Computed values

monoclinic ZrO2(-111), initially bare, with O replaced by 2 F at 6.8 per nm², recoil ejection of ZrF from the surface, ZrF with its bridging ligands kicked collectively along the outward normal, 4 Zr–O + 3 Zr–F + 1 F–Zr bonds to the surface, Zr depth 2.95 Å below the top atom, cell area 1.33 nm², 0 K
functional: r²SCAN molecular dynamics
remark: not checked against measurements; may be off, as the trajectory didn't conserve energy well; it passes close to another atom; the threshold for a recoil of one of its atoms alone could be quite different
threshold recoil energy (at which the Zr leaves as ZrF2O): 13.7 eV

hydrogen-terminated germanium (111) surface with one H on each topmost atom, recoil ejection of Ge from the surface, outward normal recoil of Ge (4 Ge-Ge surface bonds, depth 2.34 Å below the top atom), cell area 1.25 nm², 0 K
functional: r²SCAN molecular dynamics
remark: this method missed its lab check on differences between elements' cohesive energies
threshold recoil energy: 10.8 eV
ratio of the threshold recoil energy to the frozen-atom removal energy: 1.40

hydrogen-terminated silicon (111) surface (one H per topmost atom) after replacing 7.8 hydrogen atoms per square nanometer with iodine, recoil ejection of SiI from the surface, entire SiI fragment knocked perpendicularly away from the surface, initially held by 3 Si–Si bonds with its Si atom 2.45 Å lower than the highest atom, lateral cell area 1.15 nm², 0 K
functional: r²SCAN molecular dynamics
remark: this method missed its lab check on differences between elements' cohesive energies; a weaker kick already tears the group apart; the threshold for a recoil of one of its atoms alone could be quite different
threshold recoil energy (at which the Si leaves as Si): 28.3 eV

rearranged form of bare monoclinic HfO2(001), then modified (O replaced by S: 0.9 per nm²), recoil ejection of S from the surface, kick along the outward normal to the S atom, which has 3 S-Hf bonds to the surface and is outermost, 1.06 nm² cell at 0 K
functional: r²SCAN molecular dynamics
remark: not checked against measurements
threshold recoil energy: 8.30 eV
ratio of the threshold recoil energy to the frozen-atom removal energy: 1.07

(100) face of Si0.5Ge0.5, 2×1 reconstructed and covered with one hydrogen per dimer atom, after gaining 2.4 HCl units per square nanometer, recoil ejection of H from the surface, 1.22 nm² slab at 0 K, H launched along the outward normal from 1.84 Å below the top atom, 1 bond to substrate Ge
functional: r²SCAN molecular dynamics
remark: not checked against measurements
threshold recoil energy: 3.24 eV
ratio of the threshold recoil energy to the frozen-atom removal energy: 1.02

TiN(100) partially O-substituted on the N sublattice at 5.6 per nm², initially bare, recoil ejection of Ti from the surface, outward normal recoil of Ti (3 Ti-N, 2 Ti-O surface bonds, depth 0.27 Å below the top atom), cell area 0.71 nm², 0 K
functional: r²SCAN molecular dynamics
remark: not checked against measurements; the free atom's calculated spin isn't the real one's
threshold recoil energy: 7.63 eV
ratio of the threshold recoil energy to the frozen-atom removal energy: 0.98

bare bixbyite Y2O3(111), recoil ejection of O from the surface, PKA: outermost O with 3 O–Y bonds to the surface, direction: outward normal, cell: 1.94 nm², temperature: 0 K
functional: r²SCAN molecular dynamics
remark: not checked against measurements
threshold recoil energy: 9.89 eV
ratio of the threshold recoil energy to the frozen-atom removal energy: 1.03

bare rutile TiO2(110), recoil ejection of O from the surface, kick along the outward normal to the O atom, which has 2 O-Ti bonds to the surface and is outermost, 1.15 nm² cell at 0 K
functional: r²SCAN molecular dynamics
remark: not checked against measurements
threshold recoil energy: 8.65 eV
ratio of the threshold recoil energy to the frozen-atom removal energy: 1.06

O/Al(111) at a coverage of 21.8 atoms/nm², recoil ejection of AlO from the surface, outward normal recoil on the AlO moiety as a whole, bridging ligands shared with neighbours included, surface coordination 4 Al-Al/3 Al-O/2 O-Al, Al 0.66 Å down from the highest atom, 0.83 nm² surface cell, 0 K
functional: r²SCAN molecular dynamics
remark: this method missed its lab check on differences between elements' cohesive energies; the threshold for a recoil of one of its atoms alone could be quite different
threshold recoil energy: 14.6 eV
ratio of the threshold recoil energy to the frozen-atom removal energy: 1.08

fluorinated rutile SnO2(110), with 4.7 terminal F and 4.7 bridging F per nm², recoil ejection of F from the surface, kick along the outward normal to the F atom, which has 1 F-Sn bond to the surface and is outermost, 1.29 nm² cell at 0 K
functional: r²SCAN molecular dynamics
remark: not checked against measurements; not converged with the k-mesh
threshold recoil energy: 4.53 eV
ratio of the threshold recoil energy to the frozen-atom removal energy: 1.04